First-principles data

formula, symmetry, case, functional, remark, result
actinium rhodium hydride AcRhH₆, R3̄m, "Co-for-Rh substitution, substitution level 1/4", PBEsol, -, ΔE_sub 0.52 eV
Np₄SO₃, Pm3̄m, "Br-for-S substitution, substitution level 1/4", r2SCAN, doubtful, DOS near EF (about ±0.4 eV) 1.222 states/eV per atom; electron spin polarization in an energy window around EF 55.23 %
PtCoO2, R-3m, "Re substituting for Co, 1 in 7", PBEsol, doubtful: two programs disagree under PBEsol, ΔE_sub 2.29 eV
LiBaOH, P4/nmm, "Zn-for-Li substitution, substitution level 1/8", AK13, -, calculated largest Eg near the Fermi energy 2.950 eV; calculated gap between the highest occupied and lowest unoccupied levels 0.966 eV
Hf4S4SeTe3, P3m1, "P substituting for S (site 2 of 4), 1 in 12", mBEEF, doubtful: it includes the strain energy of another functional's geometry, ΔE_sub 2.59 eV
intermetallic TiAl₃, I4/mmm, -, HLE17, -, DOS near EF (about ±0.4 eV) 0.423 states/eV per atom
ordered Rb₀.₇₅K₀.₂₅CO, Amm2, -, HSE06, -, enthalpy of formation -0.85 eV atom⁻¹
K2CuCoH6, P-3m1, "(11-20) surface, 5.6 Å film", HSE06, -, γ_surf 0.33 J/m²
pyrochlore Lu₂Ge₂O₇, -, "Ga-for-Ge substitution, substitution level 1/8", r²SCAN+D3(BJ)-ATM+SOC, -, ΔE_sub 1.75 eV
MoGeO₄(110) surface, I4₁md, 6.8-Å-thick slab, r2SCAN, doubtful, max. atomic spin moment ms 0.000 Bohr magnetons
intermetallic Zr₆CoGa₂, P6̄2m, -, r2SCAN, -, DOS near EF (about ±0.4 eV) 1.025 states/eV per atom
cesium thallium titanium chloride Cs₂TlTiCl₆, R3̄, "neutral Cs vacancy, calculated in a cell of 30 atoms", r2SCAN, "doubtful: the run may have ended in a false, metastable or unconverged electronic or spin state", calculated largest Eg near the Fermi energy 2.048 eV; calculated gap between the highest occupied and lowest unoccupied levels 0.000 eV